[transition-state theory on rev-vdW-DF2//r2SCAN+rVV10 (no better than guessing on published processes)] disordered RuO2 layer on Ru(0001), with 3.8 OH per nm² (a model of ruthenium's native oxide) versus amorphous SiO2 with 4.1 OH per nm², initial uptake of HfCl4 after the inhibitor acetic acid (100 Pa; a full layer wherever it stays), at 10 Pa precursor (remark: this method missed its lab check on sticking probabilities; first steps on ideal surfaces, not a film's selectivity; one patch of a glass that a learned potential made; the slab has a lower form; this approach missed its lab check on selectivity; uptake on SiO2 may be too low; uptake on oxidised Ru is rough): log₁₀(r(oxidised Ru)/r(SiO₂)), T = 150 °C = 5.4